- (100) LaPdSb2 surface in P4/nmm, 9.0 Å thick: HISS+SOC mean density of states in a window of roughly ±0.2 eV centred on EF 0.507 states/eV per atom
- Co2Ni in I41/amd, (001) surface, 15.5 Å film: HSE06 (remark: doubtful: the run may have ended in a false, metastable or unconverged electronic or spin state) mean density of states in a window of roughly ±0.2 eV centred on EF 0.279 states/eV per atom, spin polarization near the Fermi level -36.29 %, highest spin magnetic moment among all atomic sites 2.160 Bohr magnetons
- (111) Co3Ni surface in Pm-3m, 8.0 Å thick: PBEsol mean density of states in a window of roughly ±0.2 eV centred on EF 1.065 states/eV per atom, highest spin magnetic moment among all atomic sites 1.767 Bohr magnetons
- MoSiC2 in R3m, (11-20) surface, 4.6 Å film: r2SCAN mean density of states in a window of roughly ±0.2 eV centred on EF 0.388 states/eV per atom
- (110) ScAgCuIn surface in F-43m, 11.5 Å thick: HSE12 mean density of states in a window of roughly ±0.2 eV centred on EF 0.331 states/eV per atom
- (10-10) BaIrO3 surface in P6_3mc, 4.9 Å thick: r2SCAN mean density of states in a window of roughly ±0.2 eV centred on EF 0.344 states/eV per atom
- (010) TiTaW2 surface in Imm2, 6.8 Å thick: WC mean density of states in a window of roughly ±0.2 eV centred on EF 1.170 states/eV per atom
- (010) V5Ni surface in Cmmm, 18.1 Å thick: v2-sregTM mean density of states in a window of roughly ±0.2 eV centred on EF 1.360 states/eV per atom
- CoNiTe4 in C2/m, (010) surface, 7.7 Å film: r2SCAN mean density of states in a window of roughly ±0.2 eV centred on EF 0.488 states/eV per atom
- (001) WPt12 surface in Im-3, 11.1 Å thick: r2SCAN mean density of states in a window of roughly ±0.2 eV centred on EF 1.138 states/eV per atom
- (11-20) V4AuCuC2 surface in P-6m2, 4.3 Å thick: PBEsol mean density of states in a window of roughly ±0.2 eV centred on EF 0.903 states/eV per atom
- Mn2Fe3Al3 in Immm, (010) surface, 5.9 Å film: r2SCAN mean density of states in a window of roughly ±0.2 eV centred on EF 0.880 states/eV per atom, spin polarization near the Fermi level -25.19 %, highest spin magnetic moment among all atomic sites 2.699 Bohr magnetons